Simulation summary

Within HSE06 ΔSCF on r²SCAN+rVV10 geometries, a Sn atom (in C6H18N3Sn; bonded to 3 N, and to 3 O of the surface) of the adsorbed product of the step O-H* + Sn(NMe2)4 → O-Sn(NMe2)3* + HNMe2 on monoclinic HfO$_{2}$(001) hydroxylated to 7.6 bridged OH groups/nm² (adsorbate coverage of 0.95 per nm²) (remark: its lab check passed, but had no case like this; its calibration, in a metal, may not carry over; the product may have lower forms) is found to have a Sn 3d5/2 BE (vs. E$_{vac}$ of the adsorbate-free surface, one-point calibration to experiment) of 491.21 eV. Within PBEsol ΔSCF on r²SCAN+rVV10 geometries, a surface Sn atom (bonded to 5 O, and to Cl of the adsorbate; 1.5 Å below the adsorbate-free surface's top heavy atom; one of 2 alike) beside the adsorbed product of the step HfCl4 → HfCl3* + Cl* on bare rutile SnO2(110) (coverage 0.78 per nm²) (remark: its lab check passed, but had no case like this; its calibration, in a metal, may not carry over; the product may have lower forms) is found to have a Sn 3d5/2 BE (vs. E$_{vac}$ of the adsorbate-free surface, one-point calibration to experiment) of 493.08 eV. A Sn atom (in C9H27N3Sn; bonded to 3 N and C, and to O of the surface) of reacted Sn(iPr)(NMe2)3 (turned into C9H27N3Sn (with H2 from the slab, on O)) on α-cristobalite SiO$_{2}$(101) slab with single (Q3) silanols at a coverage of 4.9 nm⁻² (adsorbate coverage of 0.61 per nm²) was studied in PBEsol ΔSCF on r²SCAN+rVV10 geometries (remark: its lab check passed, but had no case like this; its calibration, in a metal, may not carry over; other products may be lower), where its Sn 3d5/2 BE (vs. E$_{vac}$ of the adsorbate-free surface, one-point calibration to experiment) equals 492.38 eV.